Simulation summary

At the r2SCAN+rVV10 level, monoclinic Mg2HgTe3 in No. 9 shows a κL along a at 300 K (BTE, r2SCAN) of 1.24 W/mK, a component of the lattice thermal conductivity tensor along b at 300 K (DFT-r2SCAN, BTE) of 1.01 W/mK, a phonon thermal conductivity along the c axis at 300 K from r2SCAN Boltzmann transport calculations of 1.22 W/mK, a phonon MFP at 50% of cumulative κL at 300 K from the Boltzmann transport equation with r2SCAN of 76.3 nm, an isotopically pure average lattice thermal conductivity at 300 K (r2SCAN, BTE) of 1.18 W/mK and a 4ph scattering rate Γ_4ph normalised by the total rate for heat-carrying modes at 300 K (BTE with r2SCAN force constants) of 25.5 %.

At the r2SCAN level, monoclinic Ag4AsSe4Cl in No. 4 shows a D_calc of 5.66 g/cm3, an energy relative to competing phases of 10 meV per atom and an E_coh per atom of 2.80 eV atom⁻¹.

At the r2SCAN level, monoclinic Al2Ge2O7 in No. 15 shows a computed bandgap of 4.43 eV.

At the r2SCAN+rVV10 level, orthorhombic BaAu2SiSe4 in No. 23 shows an average volume per atom of 27.0 Å³/atom.

At the r2SCAN+DMFT on the frontier bands at 600 K, paramagnetic level, monoclinic Ba3CdCo2O6 in No. 5 (bands: r2scan, kelvin: 600) shows an Eg from paramagnetic frontier-band DMFT of 2.3 eV and a paramagnetic-state persistent on-site moment (one Cartesian component) from dynamical mean-field theory on the frontier bands of 3 μ_B.

At the r2SCAN level, the orthorhombic Pd3S(111) surface in No. 63 shows a specific surface energy of 1.15 J m-2.

According to r2SCAN, rhombohedral Cu6Cr3RhMo4O24 in No. 148 has a D_calc of 5.93 g/cm3, an energy relative to competing phases of 23 meV per atom and an E_coh per atom of 5.07 eV atom⁻¹.

According to r2SCAN, orthorhombic Y3N2 in No. 62 has a D_calc of 5.35 g/cm3, an energy relative to competing phases of 42 meV per atom, an E_coh per atom of 5.91 eV atom⁻¹ and a total density of states (TDOS) at EF of 0.32 per eV per atom.

At the r2SCAN level, the (211) surface of BaY2Au2ZnSb4 in I-42d shows a specific surface energy of 0.63 J m-2.

According to r2SCAN, trigonal MgZnO2 in No. 156 has a net spin moment of 0.00 μ_B/atom.

At the r2SCAN level, rhombohedral YAl(BO3)2 in No. 148 shows an αV/3 at 300 K (r2SCAN, full QHA) of 4.6 ppm/°C, a fraction of the positive contribution to thermal expansion canceled by modes with negative Grüneisen parameters at 300 K (r2SCAN) of 6 % and a lattice heat conductivity over linear thermal expansivity (λ_lat/α) at 300 K with the r2SCAN functional of 2.58 MW/m.

According to r2SCAN, from the Fermi surface, monoclinic Bi5In2O12 in No. 12 has a ⟨ħω_p⟩ of 1.36 eV.

According to Boltzmann equation in PET-MAD, on a structure that the potential relaxed and DFT didn't, orthorhombic In15AlO24 in No. 68 (temperature: 300) has a ratio of coherences' conductivity κC to total lattice thermal conductivity at 300 K (Boltzmann equation, machine-learned force field) of 16.58 %, a relative weight of the four-phonon channel in the scattering of phonons that carry heat, from MLIP-based Boltzmann transport at 300 K of 7.1 %, a phonon MFP at 50% of cumulative κL at 300 K from the Boltzmann transport equation with an MLIP of 93.0 nm, a lattice thermal conductivity along the a axis at 300 K from the Boltzmann transport equation with a machine learning interatomic potential of 4.45 W/mK, a BTE-calculated LTC along the b axis at 300 K using a machine-learning force field (MLFF) of 4.83 W/mK and a c-axis lattice thermal conductivity at 300 K from the Boltzmann transport equation with a machine-learned potential of 5.01 W/mK.

According to r2SCAN+U, LiMnF3 in P-3c1 has a D_calc of 3.74 g/cm3.

According to r2SCAN+U, tetragonal Nb2VO6 in No. 136 has a D_calc of 5.32 g/cm3 and an energy relative to competing phases of -20 meV per atom.

At the r2SCAN level, GaGe in P-3m1 shows a D_calc of 4.99 g/cm3, an energy relative to competing phases of 193 meV per atom, an E_coh per atom of 3.16 eV atom⁻¹ and a total density of states (TDOS) at EF of 0.25 per eV per atom.

According to r2SCAN, tetragonal Pt2HgCd in No. 139 has an average volume per atom of 17.3 Å³/atom.

According to r2SCAN, the orthorhombic Cs3ReO5(001) surface in No. 19 has an ionization potential of 3.69 eV.

According to r2SCAN, rhombohedral Ti2Ta2C3O in No. 166 has an average volume per atom of 10.6 Å³/atom.

According to r2SCAN, trigonal CsCd2AlTe4 in No. 152 has an average volume per atom of 36.7 Å³/atom.

According to r2SCAN+rVV10, hexagonal MoNS in No. 194 has an elastic shear modulus of 61 GPa and an E of 149 GPa.

According to Meep, on r2SCAN+U, orthorhombic RhMoO4 in No. 65 has a wire grid polarizer contrast ratio at 365 nm of 16.8 dB and a WGP transmission T (λ = 365 nm) of 70 %.

According to r2SCAN, the rhombohedral LaThSc2Sb4(01-18) surface in No. 166 has an E_vac − EF of 3.70 eV.

According to r2SCAN, the cubic BaTaO3(100) surface in No. 221 has an E_vac − EF of 1.91 eV.